Calculations on the reaction SiH3N(C(CH3)(NCH3))(CH3)* → Me-amd* + SiH3* on NiSi(010) (Me-amd: N,N'-dimethylacetamidinate) with non-spin-polarized r2SCAN+rVV10//rev-vdW-DF2 in VASP (remark: the same calculation in rev-vdW-DF2 missed its lab check; these minima needn't be the lowest) yield a forward E_b with the local minimum just ahead of the TS on the path as initial state of 0.211 eV and a reverse activation energy relative to the adjacent product-side local minimum of 1.205 eV. Calculations on the surface reaction Al(CH2CHCH2)Cl2(a) → Al(CH2CHCH2)Cl(a) + Cl(a) over NiAl(100) with non-spin-polarized r2SCAN+rVV10//rev-vdW-DF2 in VASP (remark: the same calculation in rev-vdW-DF2 missed its lab check; these minima needn't be the lowest) yield a forward E_b with the local minimum just ahead of the TS on the path as initial state of 0.027 eV and a reverse activation energy relative to the adjacent product-side local minimum of 0.070 eV. With non-spin-polarized r2SCAN+rVV10//rev-vdW-DF2 in VASP, we obtain for bond scission in SiClCH3* to give CH3* and SiCl* on the HfSi(210) facet (remark: the same calculation in rev-vdW-DF2 missed its lab check; these minima needn't be the lowest) a forward E_b with the local minimum just ahead of the TS on the path as initial state of 1.119 eV and a reverse activation energy relative to the adjacent product-side local minimum of 0.143 eV. Calculations on the reaction Rh(MeCp)* → Rh(cyclo[C(CH2)CHCHCHCH])* + H* on Rh(100) with non-spin-polarized r2SCAN+rVV10//rev-vdW-DF2 in VASP (remark: the same calculation in rev-vdW-DF2 missed its lab check; these minima needn't be the lowest) yield a forward E_b with the local minimum just ahead of the TS on the path as initial state of 0.491 eV and a reverse activation energy relative to the adjacent product-side local minimum of 1.014 eV. With non-spin-polarized r2SCAN+rVV10//rev-vdW-DF2 in VASP, we obtain for bond scission in CH2CHCH* to give C2H2* and CH2* on the CoSi2(110) facet (remark: the same calculation in rev-vdW-DF2 missed its lab check; these minima needn't be the lowest) a forward E_b with the local minimum just ahead of the TS on the path as initial state of 0.666 eV and a reverse activation energy relative to the adjacent product-side local minimum of 0.368 eV.